Formula; Symmetry; Case; Method; Remark; Result
non-crystalline Si2N2O; -; reaction Si-N + CH3OH → Si-OCH3 + H-N of one molecule with one Si-N bond, one 1.73 Å Si-N bond singled out for a low TS, attacked Si center bearing 1 O and 3 N, outgoing N attached to 3 Si with its other bonds 93° and 156° from the one that breaks; r²SCAN on r²SCAN+rVV10 geometries; "barely checked against measurements; a learned potential made the glass; other bonds change too; probably about 0.2 eV too low, to judge by coupled cluster on molecules; includes the molecule's move from another atom, where it may react more easily; the attacked bond doesn't fully break; a higher saddle may lie on the way"; E_TS − E(lowest state of the molecule beside the bond) 1.01 eV
wurtzite AlN; P63mc; K on Al's site, net spin 0 μB at charge 0 and 1 μB at charge -1; HSE06; "the spin is unsure; may be a broken-symmetry spin state; the carrier changes its orbital on the way; such barriers missed their lab check, and real ones can be far lower"; Marcus barrier for hole capture in charge state -1 0.25 eV
the aqueous cleavage of the Si-N bond of Si(CH3)(NH2)2-NHSiH3 (a cluster model of SiCN) by F⁻ with NH4⁺; -; 3 further explicit waters, etchant at 1 mol/L, its parts already together, associative path; ωB97M-V/SMD//B3LYP-D4; "this method missed its lab check; probably overstates the barrier, as another protonated group would leave first; ωB97M-V's Si-N barriers are far below those from measured etch rates"; "ΔG‡(25 °C, largest rise from reactants or any earlier minimum) 65.0 kJ mol⁻¹; log10 of the pseudo-first-order Eyring rate constant per bond in s⁻¹ at 25 °C and 1 mol/L preassociated etchant 1.4"
clean InP(110) surface; -; etch step CHF3(g) → CHF2 (on 1 P) + F (on 1 In) (CHF3 breaking its C-F bond), 1.47 nm² surface cell; r²SCAN+rVV10; not checked against measurements; "intrinsic activation energy (relative to the adsorbed reactant) 1.21 eV; TS energy relative to separated reactants 0.85 eV; transition-state energy relative to the final state, E_TS − E_FS 1.67 eV; effective barrier, defined as the largest rise from any state to a later state 1.21 eV"
carbon interstitial close to the amorphous HfO2/amorphous InGaZn4O7 interface; -; 1.1 Å into the amorphous InGaZn4O7 from interface 2, bonded to 3 O at charge +4, bonded to 1 In + 2 O at charge 0, Fermi level at the VBM of amorphous InGaZn4O7, against graphite; HSE06; "one site in one model; its depth differs with its charge; not checked against measurements"; "formation energy of the defect with charge q = +3 -5.25 eV; formation energy of the defect with charge q = +2 -3.18 eV"
the reactant complex of the gas-phase protolysis MoO2Br2 + CH3SH → MoO2(CH3S)Br + HBr; -; singlet; ωB97X-D3(BJ); -; "ΔS(298 K, 1 bar) relative to separated reactants -161.3 J/(mol K); q_Hirshfeld (first reactant fragment) -0.29 e"
carbon on the oxygen site with added hydrogen near the interface of a-SiO2 on a-InGaZnO4; -; in the amorphous InGaZnO4, 2.5 Å away from interface 2; HSE06; one site in one model; total spin magnetisation in charge state -1 0.00 μB
Ni; Fm-3m; free-standing 1.8 nm thick (111) film, 9 atomic layers, 300 K, current along [1-21]; r²SCAN on rescaled PBEsol geometries; not checked against measurements; "ballistic conductance per width G/W at -0.2 eV relative to the Fermi level 31.5 G₀/nm; ballistic conductance per width G/W at -0.1 eV relative to the Fermi level 32.2 G₀/nm; ballistic conductance per width G/W at +0.1 eV relative to the Fermi level 34.2 G₀/nm; ballistic conductance per width G/W at +0.2 eV relative to the Fermi level 34.0 G₀/nm"
gaseous FeCp(OH); -; name: (cyclopentadienyl)(hydroxo)iron; binary-encounter-Bethe (BEB) theory on G0W0 levels//ωB97X-D3(BJ); not checked against measurements; "total electron-impact ionization cross section at the peak 17.5 Å²; energy of the electron-impact ionisation cross-section maximum 82 eV"
reaction in which H2O2 in water oxidizes the silicon–germanium bond of the SiGe model cluster Si(GeH3)(SiH3)(OH)-GeH3; -; reactants plus 3 explicit H2O, etchant conc. 1 M, multistep oxidative route; PBE0-D3(BJ)/SMD//B3LYP-D4; "this method missed its lab check; the change with temperature is unreliable; ωB97M-V's barriers for Ge and SiGe are far above those from measured etch rates"; log10 of the Eyring rate constant per bond (s⁻¹) at 80 °C and 1 M etchant -1.2
SiH2I2(ads) on clean Pd(111); -; coverage 0.95 per nm², reacted: split into SiH (on Pd), H (on Pd) and 2 × I (on Pd), 1 Si-H and 2 I-Si bonds opened; vdW-DF2; -; minimum Si-Pd distance between adsorbate Si and surface Pd 2.29 Å
V_O in a-In-Si-O (In:Si = 5:1); -; mean over 4 O sites surrounded by 3 In, E_F at the conduction-band minimum, referenced to ½O2; HSE06; "a learned potential made the glass; not checked against measurements; some of its traps are shallow in r2SCAN, and may ionise in a larger cell"; formation energy at charge 0 3.20 eV